DFT results

Formula & System & Theory & Remark & Result \\
\hline
a-SiO$_2$ with a free-OH surface coverage of 1.4 groups/nm² & etch step (*O)2SiF2 + HF(g) → (*O)SiF3 + *OH (HF breaking the Si-O back bond; once the site has reacted with 1 HF), at the Si that starts bonded to F at 1.58, F at 1.58, O at 1.59 and O at 1.60 Å, whose 1.60 Å bond breaks, 1.45 nm² cell & rev-vdW-DF2//r²SCAN+rVV10 & not checked against measurements; one patch of a glass that a learned potential made; one site of one small amorphous model; the surface is metastable, as it has a lower form & adsorption energy before reaction (negative if bound) -0.43 eV; reaction energy (from the separated reactants to the product) -0.32 eV; reaction energy (from the separated reactants to the product, at the best site found) -0.57 eV \\
otherwise H-terminated Si(001)-(2×1) with rebonded SB steps & reaction NH3(g) → NH2* + H* (dissociative adsorption) at the two atoms of the upper terrace's last dimer (bare Si and bare Si), 4.73 nm² cell & HSE06-D3(BJ)//r²SCAN+rVV10 with a ωB97M-V cluster correction & not checked against measurements & adsorption energy before reaction (negative if bound) -1.32 eV; reaction energy (from the separated reactants to the product) -2.44 eV \\
a-InGaZnO$_4$ at a surface coverage of 6.9 OH/nm² & reaction O-H* + SnMe4 → O-SnMe3* + CH4 (first ligand exchange), 1.16 nm² cell & RPBE//r²SCAN+rVV10 & not checked against measurements; one patch of a glass that a learned potential made & adsorption energy before reaction (negative if bound) 0.50 eV; reaction energy (from the separated reactants to the separated products) -0.42 eV; reaction energy (from the separated reactants to the adsorbed products, before desorption) 0.09 eV; desorption energy of the gaseous product -0.51 eV \\
4H-SiC(000$\bar{1}$):H & reaction CH3(g) + H* → CH4(g) (abstraction by a radical) at a surface C atom, 0.98 nm² cell & r²SCAN+rVV10 & not checked against measurements & adsorption energy before reaction (negative if bound) -0.10 eV; reaction energy (from the separated reactants to the separated products) -0.28 eV; reaction energy (from the separated reactants to the adsorbed products, before desorption) -0.41 eV; desorption energy of the gaseous product 0.13 eV \\